Within DFT (LDA), Sb at the Sn position (site 2 of 2) in ordered Sn$_{0.5}$Ge$_{0.5}$O$_2$ in Pmmm (1 of 6 replaced) (remark: doubtful: it includes the strain energy of another functional's geometry) is found to have a substitutional energy of 2.33 eV. Al at the Si position (site 3 of 4) in SnGeSi$_4$N$_8$ in Pm (1 of 8 replaced) was studied in hybrid DFT (HSE06), where its computed largest spacing between adjacent energy levels near the Fermi level equals 3.433 eV, its computed energy gap between occupied and unoccupied states equals 0.000 eV, its total spin moment per cell equals 0.998 μ_B and its largest atomic spin magnetic moment equals 0.283 μ_B. Within DFT (r2SCAN), the (100) TiCo$_5$ surface in Cmmm (3.5 Å thick film) (remark: doubtful) is found to have a surface energy of 2.40 J/m^2. Ag$_4$Ni$_5$ in C2/m was studied in DFT (r2SCAN), where its average distance between Ni and its 8 nearest neighbours equals 2.471 Å.